First-principles data

vdW-DF-C09 predicts that a sheet of NbMoS4 (Cm) (1 layer) (remark: doubtful: it includes the strain energy of another functional's geometry) has an energy of formation of -1.13 eV/atom.

DFT (PBE) gives a (100) slab of Cd₅S₂Se₂Te (#119) (8.6 Å thick film) an electron affinity of 4.06 eV.

DFT (PBEsol) predicts that the scandium aluminum indium nitride ScAl₂In₃N₆ (#8) has a mean electron mass of 0.17 m_e.

DFT (PBEsol) gives a (010) slab of iron nickel boride FeNiB (#46) (5.0 Å thick film) a density of states within about 0.2 eV of the Fermi level of 0.885 states/eV per atom, a spin polarisation near the Fermi level of -55.27 % and a largest spin moment on one atom of 2.426 μB.

HSE06@PBE gives a 2D slab of BiSb₃Te₆ a calculated widest gap near the Fermi level of 1.080 eV and a calculated gap between filled and empty levels of 1.080 eV.

HSE06 hybrid DFT gives Be3ZnS2Te2 (R3m) a calculated band gap of 2.50 eV.

DFT (PBEsol) predicts that neutral Co_{Ir} in intermetallic IrCo₂ (#164) (27-atom host supercell) (remark: not the ground state) has a density of states within about 0.4 eV of the Fermi level of 1.318 states/eV per atom, a spin polarisation near the Fermi level of -30.91 %, a net spin moment of the cell of 32.3 μB and a largest spin moment on one atom of 1.692 μB.

GFN1-xTB (tight binding) gives Sn substituting for Ti in TiSe (Pnma) (25% Sn) (remark: doubtful: it relaxed to a cell whose proportions differ from the given one's by over 8%) a density of states within about 0.4 eV of the Fermi level of 2.370 states/eV per atom.